Computed values

| Crystal | Space group | System | Method | Remark | Substitution energy E_sub [eV] |
|---|---|---|---|---|---|
| Pt2S2SeTe | P21/m | Br substituting for S (site 1 of 2), 1 in 8 | rev-vdW-DF2 | - | 0.4 |
| Ge4Si3 | No. 8 | C_Ge (site 6 of 8), 1 in 24 | DFT (LDA) | doubtful: it includes the strain energy of another functional's geometry | 1.8 |
| Mg2Pb5S4Se3 | No. 8 | Bi_Se (site 2 of 3), 1 in 9 | DFT (PBEsol) | - | 2.6 |
| ScO2 | C2/m | Se substituting for O (next to 4 Sc), 1 in 16 | DFT (PBEsol) | - | 6.4 |
| FeSb3Zr5 | No. 193 | Pb_Sb, 1 in 12 | hybrid DFT (HSE06) | doubtful: it includes the strain energy of another functional's geometry | 1.5 |
| ordered GaP0.625As0.375 | No. 1 | Ge_As (site 3 of 3), 1 in 6 | r2SCAN+D3(BJ)-ATM | doubtful | 1.5 |
| ordered Hg0.25Zn0.75Te | No. 25 | Br_Te (next to 2 Hg and 2 Zn), 1 in 16 | PET-OMAD-S (machine-learned potential) | - | -0.4 |
| AuSb2S2 | - | Te substituting for Sb (5-fold site) in a sheet, 1 in 8 | hybrid DFT (HSE06) | doubtful: it includes the strain energy of another functional's geometry | 0.9 |
| Ti4InN2S | P-6m2 | Cd substituting for In, 1 in 4 | DFT (PBEsol) | - | 0.2 |
| BaNb7O9 | No. 123 | Ga_Nb (site 3 of 3), 1 in 14 | rev-vdW-DF2 | doubtful: it includes the strain energy of another functional's geometry | 2.1 |
| BaW4O12 | Im-3m | P substituting for O, 1 in 24 | BEEF-vdW | doubtful: it includes the strain energy of another functional's geometry | 6.2 |
| Pd9Sn2Bi | P4/mmm | Pb substituting for Sn, 1 in 4 | r2SCAN+SOC | doubtful: it includes the strain energy of another functional's geometry | 0.8 |
| Heusler AlCo2Nb | - | W_Nb, 1 in 8 | DFT (PBEsol) | - | 0.9 |
| rhombohedral Sb | No. 166 | Au_Sb, 1 in 32 | hybrid DFT (HSE06) | - | 0.7 |
| Al3Hf2Zr2 | No. 191 | Nb_Zr, 1 in 12 | r2SCAN+SOC | doubtful: it includes the strain energy of another functional's geometry | 0.7 |
| wolframite-type GaO4Ta | - | Bi_Ta, 1 in 8 | r2SCAN+rVV10 | - | 8.0 |